DFT results

- MoHO2Br* + H* → MoO2Br* + H2* step on the (110) surface of Mo: harmonic transition-state theory on RPBE//rev-vdW-DF2 200 °C forward rate constant per site at unit coverages, log10(k/s⁻¹) 2.0, 300 °C forward rate constant per site at unit coverages, log10(k/s⁻¹) 4.1, 400 °C forward rate constant per site at unit coverages, log10(k/s⁻¹) 5.5, 300 °C reverse rate constant per site at unit coverages, log10(k/s⁻¹) 9.3
- CH2C(O)O(a) → CHC(O)O(a) + H(a) on the Ir(111) facet: harmonic transition-state theory on rev-vdW-DF2 (remark: this method missed its lab check on barriers) base-10 logarithm of the forward reaction rate constant in s⁻¹ at 200 °C 7.8, base-10 logarithm of the forward reaction rate constant in s⁻¹ at 300 °C 8.9, base-10 logarithm of the forward reaction rate constant in s⁻¹ at 400 °C 9.6, 300 °C reverse rate constant per site at unit coverages, log10(k/s⁻¹) 8.2
- WBr5(ads) → WBr4(ads) + Br(ads) on Si-terminated tetragonal WSi2(112): harmonic transition-state theory on optB88-vdW//rev-vdW-DF2 (remark: the same calculation in rev-vdW-DF2 missed its lab check on barriers; the barrier may be too low, as DFT didn't follow the whole path) base-10 logarithm of the forward reaction rate constant in s⁻¹ at 200 °C 11.7, base-10 logarithm of the forward reaction rate constant in s⁻¹ at 300 °C 11.9, base-10 logarithm of the forward reaction rate constant in s⁻¹ at 400 °C 12.0, log10 γ at 300 °C, γ = reaction probability per gas-surface collision 0.0
- carbon-depositing step CC(CF3)O* → CF3CO* + C* on the (0001) face of ruthenium: harmonic transition-state theory on rev-vdW-DF2 (remark: this method missed its lab check on barriers) base-10 logarithm of the forward reaction rate constant in s⁻¹ at 200 °C 7.0, base-10 logarithm of the forward reaction rate constant in s⁻¹ at 300 °C 8.0, base-10 logarithm of the forward reaction rate constant in s⁻¹ at 400 °C 8.7, 300 °C reverse rate constant per site at unit coverages, log10(k/s⁻¹) 6.6
- CHCHCHC(CH)CHC(a) → CCHCHC(CH)CHC(a) + H(a) on the Rh(111) facet: harmonic transition-state theory on r2SCAN+rVV10//rev-vdW-DF2 (remark: the same calculation in rev-vdW-DF2 missed its lab check on barriers; the slab's lower magnetic state isn't used) base-10 logarithm of the forward reaction rate constant in s⁻¹ at 200 °C 10.0, base-10 logarithm of the forward reaction rate constant in s⁻¹ at 300 °C 10.6, base-10 logarithm of the forward reaction rate constant in s⁻¹ at 400 °C 11.0, 300 °C reverse rate constant per site at unit coverages, log10(k/s⁻¹) 7.8
- the reaction Rh(Me-amd)(CO)* → Rh(CO)* + Me-amd* on Al/Rh-terminated RhAl(110), Me-amd: N,N'-dimethylacetamidinate: harmonic transition-state theory on RPBE//rev-vdW-DF2 base-10 logarithm of the forward reaction rate constant in s⁻¹ at 200 °C 11.4, base-10 logarithm of the forward reaction rate constant in s⁻¹ at 300 °C 11.8, base-10 logarithm of the forward reaction rate constant in s⁻¹ at 400 °C 12.0, 300 °C reverse rate constant per site at unit coverages, log10(k/s⁻¹) 10.8
- AlBrCl* ⟶ AlCl* + Br* at the Al-terminated (110) facet of γ-phase TiAl: harmonic transition-state theory on r2SCAN+rVV10//rev-vdW-DF2 (remark: the same calculation in rev-vdW-DF2 missed its lab check on barriers; the slab's lower magnetic state isn't used) base-10 logarithm of the forward reaction rate constant in s⁻¹ at 200 °C 9.3, base-10 logarithm of the forward reaction rate constant in s⁻¹ at 300 °C 9.9, base-10 logarithm of the forward reaction rate constant in s⁻¹ at 400 °C 10.3, 300 °C reverse rate constant per site at unit coverages, log10(k/s⁻¹) 11.4
- reaction Ta(N(CH3)2)4(NH)* → Ta(HN(CH3)2)(N(CH3)2)3N* on N-terminated ε-TaN(10-11): harmonic transition-state theory on optB88-vdW//rev-vdW-DF2 (remark: the same calculation in rev-vdW-DF2 missed its lab check on barriers) base-10 logarithm of the forward reaction rate constant in s⁻¹ at 200 °C 6.9, base-10 logarithm of the forward reaction rate constant in s⁻¹ at 300 °C 8.0, base-10 logarithm of the forward reaction rate constant in s⁻¹ at 400 °C 8.7, 300 °C reverse rate constant, log10(k/s⁻¹) 6.4
- reaction CNH* → NH* + C* on Mo/Si-terminated tetragonal MoSi2(110): harmonic transition-state theory on r2SCAN+rVV10//rev-vdW-DF2 (remark: the same calculation in rev-vdW-DF2 missed its lab check on barriers) base-10 logarithm of the forward reaction rate constant in s⁻¹ at 200 °C 0.7, base-10 logarithm of the forward reaction rate constant in s⁻¹ at 300 °C 2.9, base-10 logarithm of the forward reaction rate constant in s⁻¹ at 400 °C 4.5, 300 °C reverse rate constant per site at unit coverages, log10(k/s⁻¹) -9.2
- breakdown of TiH(NH2)F already adsorbed on N/Ti-terminated TiN(100) into TiHF* and NH2*: harmonic transition-state theory on r2SCAN+rVV10//rev-vdW-DF2 (remark: the same calculation in rev-vdW-DF2 missed its lab check on barriers) base-10 logarithm of the forward reaction rate constant in s⁻¹ at 200 °C -4.4, base-10 logarithm of the forward reaction rate constant in s⁻¹ at 300 °C -1.4, base-10 logarithm of the forward reaction rate constant in s⁻¹ at 400 °C 0.7, 300 °C reverse rate constant per site at unit coverages, log10(k/s⁻¹) 10.1
- reaction Ni(tmeda)Cl* → Ni(tmeda)* + Cl* on Ni/Si-terminated NiSi(111), tmeda: tetramethylethylenediamine: harmonic transition-state theory on RPBE//rev-vdW-DF2 (remark: no saddle, as the path falls straight to the products) base-10 logarithm of the forward reaction rate constant in s⁻¹ at 200 °C 12.6, base-10 logarithm of the forward reaction rate constant in s⁻¹ at 300 °C 12.6, base-10 logarithm of the forward reaction rate constant in s⁻¹ at 400 °C 12.6, 300 °C reverse rate constant per site at unit coverages, log10(k/s⁻¹) 4.6
- reaction between adsorbed Ni(acac)2 and one oxygen adatom on Ni(111) yielding surface-bound Ni(CH3C(O)CHC(CH2)O)(acac) and OH species, acac: acetylacetonate: harmonic transition-state theory on RPBE//rev-vdW-DF2 (remark: the barrier may be too low, as DFT didn't follow the whole path) 200 °C forward rate constant per site at unit coverages, log10(k/s⁻¹) 7.3, 300 °C forward rate constant per site at unit coverages, log10(k/s⁻¹) 8.4, 400 °C forward rate constant per site at unit coverages, log10(k/s⁻¹) 9.1, 300 °C reverse rate constant per site at unit coverages, log10(k/s⁻¹) 6.6